DFT results

The ligand transfer F* + AlCl3 → Cl* + AlFCl2, which hands Cl to a top Mg atom (originally bonded to 5 F) on MgF2(110) (surface unit cell of 1.58 nm²) was studied in rev-vdW-DF2//r²SCAN+rVV10 (remark: not checked against measurements; the ligand ends on another atom), where its ΔE_rxn from the most strongly bound state found to the separated products equals 2.38 eV. Within r²SCAN+rVV10//rev-vdW-DF2, the elementary step MoO2Br2* + * → MoO2Br* + Br* on Mo5Si3(110) with Si termination (remark: this method puts whole depositions too far uphill) is found to have a ΔE of reaction with adsorbates at infinite separation of -0.75 eV. the elementary step Co(CH3CH(CH3)NC(CH2)NCH(CH3)CH3)(ads) → Co(ads) + CH3CH(CH3)NC(CH2)NCH(CH3)CH3(ads) on the mixed Co/Si-terminated CoSi2(110) surface was studied in optB88-vdW//rev-vdW-DF2 (remark: this method puts whole depositions too far uphill), where its ΔE of reaction with adsorbates at infinite separation equals -0.44 eV. Within rev-vdW-DF2, the reaction Al(CH3CH(CH2)CH3)* + H* → Al* + CH3CH(CH3)CH3* on Al/Cu-terminated θ-CuAl2(101) (remark: this method puts whole depositions too far uphill) is found to have a ΔE of reaction with adsorbates at infinite separation of -0.16 eV. The reaction C=C + NH3 → C(NH2)-CH of one molecule with one C=C bond in amorphous hydrogenated carbon (a-C:H) containing 36 at.% hydrogen (C96H54 model) (at one 1.36 Å bond picked for a low transition state, with the attacked C bonded to 3 C, and the double bond's other C to 3 C at angles of 117° and 124° to the bond) was studied in r²SCAN on r²SCAN+rVV10 geometries (remark: the same calculation in r2SCAN+rVV10 missed its lab check on reaction energies; the glass is a bond-switching model), where its energy of the product minus that of the free molecule plus the empty glass equals 0.00 eV. Within rev-vdW-DF2, the reaction Al(EtCp)(CH3)2* → Al(EtCp)(CH3)* + CH3* on Al-terminated NiAl(100) (remark: this method puts whole depositions too far uphill; an adsorbate's ring lies on the surface, and has nearly left its metal) is found to have a ΔE of reaction with adsorbates at infinite separation of -0.26 eV. Within RPBE//rev-vdW-DF2, the reaction Cu(P(CH3)3)(Cp)* → Cu(Cp)* + P(CH3)3* on Al/Cu-terminated η2-CuAl(001) (axes b < c < a) (remark: this method puts whole depositions too far uphill) is found to have a ΔE of reaction with adsorbates at infinite separation of -0.73 eV. The reaction CH3* + H* → CH4(g) (recombinative desorption) at two bonded surface atoms (Ga-CH3 and Sb-H) on otherwise bare GaAs(110) (surface cell area 1.35 nm²) was studied in HSE06-D3(BJ)//r²SCAN+rVV10 (remark: not checked against measurements), where its reaction energy including product desorption equals -0.38 eV, its pre-desorption reaction energy (to adsorbed products) equals -0.60 eV and its desorption energy E_des (gaseous product) equals 0.22 eV. Within r²SCAN+rVV10//rev-vdW-DF2, the elementary step CH3CHCH2N(CH3)CH3* + * → CH3CHCHN(CH3)CH3* + H* on Ni2Al3(10-11) with Al termination (remark: not checked against measurements) is found to have a ΔE of reaction with adsorbates at infinite separation of -0.07 eV. The etch step (*Ge)2GeI2 → the surface without it + GeI2(g) (GeI2 leaving; once the site has reacted with 1 HI) on Ge(100)-(2×1):H with one H per dimer atom (1.28 nm² supercell) was studied in r²SCAN+rVV10 (remark: not checked against measurements), where its reaction energy to the pre-desorption adsorbed state equals 1.61 eV. the splitting of surface-bound SiH2Cl2 into adsorbed SiHCl2 and one hydrogen adatom on the silicon-terminated (111) face of NiSi2 precovered with 15.6 nickel atoms per square nanometer (1.15 nm² surface supercell) was studied in r²SCAN+rVV10//rev-vdW-DF2 (remark: not checked against measurements; an adsorbed state may be short-lived; it may split as it lands), where its ΔE of reaction with adsorbates at infinite separation equals -0.08 eV. The reaction O-H* + Ga(NMe2)3 → O-Ga(NMe2)2* + HNMe2 (first ligand exchange) on hydroxylated bixbyite In2O3(111) surface with a bridging OH density of 3.4 nm⁻² (surface cell area 1.78 nm²) was studied in HSE06-D3(BJ)//r²SCAN+rVV10 (remark: not checked against measurements; the path is probably at a poor site), where its E_rxn (separated products vs. separated reactants) equals -2.20 eV and its reaction energy to the adsorbed product state, referenced to the separated reactants, before desorption equals -2.01 eV. the reaction MoO2(CH3)I* + H* → MoO2I* + CH4* on Mo(111) was studied in r²SCAN+rVV10//rev-vdW-DF2 (remark: this method puts whole depositions too far uphill; a pose with a barely broken bond is lower), where its ΔE of reaction with adsorbates at infinite separation equals 0.15 eV. the reaction CH2CHCH2* → CH2CHCH* + H* on Ni/Si-terminated NiSi(010) (axes b < a < c) was studied in RPBE//rev-vdW-DF2 (remark: not checked against measurements), where its ΔE of reaction with adsorbates at infinite separation equals 0.17 eV. Within r²SCAN+rVV10//rev-vdW-DF2, decomposition of adsorbed CH3CH to adsorbed CH3 and adsorbed CH on Si/Ti-terminated Ti5Si3(0001) (remark: not checked against measurements; run without spin, with rev-vdW-DF2's change with spin added; the program warned about an electronic state) is found to have a ΔE of reaction with adsorbates at infinite separation of -0.98 eV. The reaction Si-O + NH3 → Si-NH2 + H-O of one molecule with one Si-O bond in a-SiO2 with a low mass density (attack at the Si of one SiO4 unit, 1.63 Å bond taken as typical, leaving O shared by 2 Si with a bridging angle of 127°) was studied in rev-vdW-DF2 on r²SCAN+rVV10 geometries (remark: the same calculation in r2SCAN+rVV10 missed its lab check on reaction energies; the glass is a bond-switching model), where its energy of the product minus that of the free molecule plus the empty glass equals 0.95 eV.